First-principles data

Ta6 cluster adsorbed on monolayer MoS2 (most stable configuration found, no reaction with the surface) was studied in r²SCAN+rVV10 (remark: this method missed its lab check; a much lower form may have been missed; rests on an intact structure that is metastable against reacting with the surface), where its E_frag (4 + 2 atoms, fragments adsorbed) equals 5.24 eV. Ru_6 on fully CH3-terminated Si(111) (one CH3 on each top Si atom) (most stable configuration found, no reaction with the surface) was studied in rev-vdW-DF2 (remark: the same calculation in r2SCAN+rVV10 missed its lab check; a much lower form may have been missed; rests on an intact structure that is metastable against reacting with the surface), where its E_frag (4 + 2 atoms, fragments adsorbed) equals 6.08 eV.